compound	symmetry	system	functional	substitution energy [eV]
Ti3Ta3Al2C4	P3m1, no. 156	Nb_Ti (site 3 of 3), 1/12 substitution	PBEsol	0.5